Computed values

MoHf4C3N2 [#166], O(N), 1 in 6
functional: DFT-LDA
remark: doubtful: it includes the strain energy of another functional's geometry
substitution energy: -1.61 eV

NiHf2P [#2], Se(P), 1 in 8
functional: DFT (PBEsol)
substitution energy: 0.89 eV

GdIrIn [P31m], Rh substituting for Ir (next to 6 Gd and 3 In), 1 in 9
functional: DFT (PBEsol)
substitution energy: -0.14 eV

LiAgAl2Se4 [I-42m], Hg substituting for Ag, 1 in 5
functional: AM05
remark: doubtful: it includes the strain energy of another functional's geometry
substitution energy: 1.19 eV

SnMo3S7Te [#156], vanadium at the Mo position (site 1 of 3), 1 in 9
functional: r2SCAN meta-GGA
remark: doubtful: it includes the strain energy of another functional's geometry
substitution energy: -0.08 eV

BiSnCu2Au2 [#107], Ag(Au) (next to 1 Au, 4 Bi, 4 Cu and 1 Sn), 1 in 10
functional: GAM
remark: doubtful: it includes the strain energy of another functional's geometry
substitution energy: 0.28 eV

Sc5Si2Bi [#69], Sb(Si), 1 in 8
functional: DFT (PBEsol)
substitution energy: -0.01 eV

iron(II) diphosphate (Fe2P2O7) [#12], Si(P), 1 in 6
functional: HSE06 hybrid DFT
remark: doubtful: it includes the strain energy of another functional's geometry
substitution energy: -1.93 eV

strontium dialuminate (SrAl4O7) [#15], Cu(Al) (site 2 of 2), 1 in 16
functional: r2SCAN meta-GGA
substitution energy: 8.12 eV

Zn3BeTe4 [#115], Br(Te) (next to 2 Be and 2 Zn), 1 in 16
functional: HSE06 hybrid DFT
remark: doubtful: it includes the strain energy of another functional's geometry
substitution energy: 1.67 eV

kesterite CZGeS [#82], Pt(Zn), 1 in 5
functional: r²SCAN+rVV10
substitution energy: 2.64 eV

4H-stannic sulfide, Lu(Sn), 1 in 8
functional: r²SCAN+D3(BJ)
substitution energy: -2.60 eV